First-principles data

At the hybrid DFT (HSE06) level, Ba4P2O [I4mm] shows a calculated band gap of 1.27 eV.
At the a calculation of effective masses (r²SCAN on HSE06+D3's structure, without spin-orbit coupling) level, SrCaSeS3 [C2] shows a hole mass in the lightest direction of 0.34 mₑ, a hole mass in the heaviest direction of 1.96 mₑ, a holes' distance to the next band at their edge of 1.33 eV, an electrons' least distance to the next band, among the states near their edge of 0.71 eV and a holes' least distance to the next band, among the states near their edge of 1.22 eV.
At the r²SCAN, of the electrons alone, at long wavelengths level, Sn₂SeBr₂ [R3̄m, No. 166] shows a birefringence of 0.733 and a refractive index of 2.945.
According to DFT (r2SCAN), CuGaTe₂ (copper gallium telluride) [C222, No. 21] has a net moment of 0.00 μB/atom.
At the hybrid DFT (HSE06) level, BaMgGe [P4/nmm] shows a calculated band gap of 0.00 eV.
According to hybrid DFT (HSE06), YCd₂SbO₆ [R3, No. 146] has a volume of 13.3 Å³/atom.
According to DFT (r2SCAN), BaCu₂GeS₄ [I4̄2m, No. 121] has an energy of formation of -0.91 eV/atom.
At the PBEsol, at 300 K with vibrations level, SrLaNi₄P₄ [P4/nmm, No. 129] shows a volume at 300 K with vibrations by PBEsol of 15.23 Å³ per atom.
According to r²SCAN+rVV10, La₃Ac₃B₂N₇ [Cm, No. 8] has a root-mean-square Fermi velocity of 4.01 10⁵ m/s, a lowest plasma frequency of any direction of 0.47 eV, a resistivity times mean free path of 105.9 10⁻¹⁶ Ω m², a resistivity times mean free path, along the best axis of 42.5 10⁻¹⁶ Ω m², a resistivity times mean free path, along the worst axis of 731.5 10⁻¹⁶ Ω m² and a ratio of the highest to the middle plasma frequency of 2.8.
According to DFT (r2SCAN), Ti₅CuSb₂ [I4/mcm, No. 140] (remark: the magnetic order is undecided) has a largest atomic moment of 0.11 μB, a magnetisation of 0.04 T, a size of the spin polarisation at Fermi level of 17 % and a lead of parallel spins over the best other order of 0.0 meV per magnetic atom.
At the DFT (r2SCAN) level, Ho₂ScTaO₇ [Imma, No. 74] shows an electronic permittivity of 4.43, a lowest optical vibration at Γ of -36 cm⁻¹ and a highest vibration at Γ, with the longitudinal shift of 909 cm⁻¹.
At the DFT (r2SCAN) level, ZrCoP2 [P4/nmm] shows a calculated band gap of 0.00 eV.